Within DFT-PBEsol, the band of the bend of NH bonded to two Si (mixed with the antisymmetric Si-N stretch of NH bonded to two Si; the 2nd highest in wavenumber of 3 such; one mode per cell) at the reacting site after the step N-H* + B2H6 → N-B2H5* + H2 on β-Si3N4(0001) with 6.0 NH2 and 6.0 NH per nm² (1.5 nm² cell) (remark: not checked against measurements; the product may have lower forms) is found to have an infrared intensity per cell for polarization perpendicular to the surface of 13 km/mol.

Within DFT-PBEsol, the band of the bend of OH bonded to Al and In (the lower in wavenumber of 2 such; 2 modes per cell) at the reacting site after the step O-H* + AlMe3 → O-AlMe2* + CH4 on OH-terminated amorphous InGaZnO<sub>4</sub> (6.9 OH nm⁻²) (1.2 nm² surface cell) (remark: not checked against measurements; one small patch, and a learned potential made the glass; the product may have lower forms; less sure, as it couples to atoms that were held) is found to have an infrared intensity per cell for polarization perpendicular to the surface of 1.7 km/mol.

The band of the Si-N stretch of NH2 bonded to Hf and Si (one mode per cell) at the reacting site after the step N-H* + Hf(NEtMe)4 → N-Hf(NEtMe)3* + HNEtMe on Si(100)-(2×1), with one NH2 and one H on each dimer, and every NH2 on the same side of the row (1.2 nm² cell) was studied in r2SCAN+rVV10 (remark: not checked against measurements; the product may have lower forms), where its infrared intensity per cell for polarization perpendicular to the surface equals 21 km/mol.

The band of the torsion of OH bonded to Hf (one mode per cell) at the reacting site after the step O-HfCl(OH)2* + H2O → O-Hf(OH)3* + HCl (earlier: HfCl4 binds at O-H and loses Cl as HCl, then H2O replaces the grafted group's Cl with OH, releasing HCl (twice)) on α-cristobalite SiO2(101) with 4.9 single silanols per nm² (1.6 nm² cell) was studied in DFT-PBEsol (remark: not checked against measurements; the product may have lower forms; less sure, as it couples to atoms that were held), where its infrared intensity per cell for polarization perpendicular to the surface equals 15 km/mol.

Within r2SCAN+rVV10, the band of the symmetric Mo-F stretch of F bonded to Mo (one mode per cell) at the reacting site after the step MoF6 → MoF5* + F* on bare monoclinic HfO2(-111) (1.3 nm² cell) (remark: not checked against measurements; other bonds also changed, which the equation doesn't show; the product may have lower forms) is found to have an infrared intensity per cell for polarization perpendicular to the surface of 68 km/mol.

Within r2SCAN+rVV10, the band of the antisymmetric C-H stretch of CH2 bonded to C and three Mo (one mode per cell) at the reacting site before the step Et* → CH2=CH2* + H* (earlier: Et is adsorbed alone) on uncovered (110) face of molybdenum (1.1 nm² surface cell) (remark: not checked against measurements) is found to have an infrared intensity per cell for polarization perpendicular to the surface of 0.0 km/mol.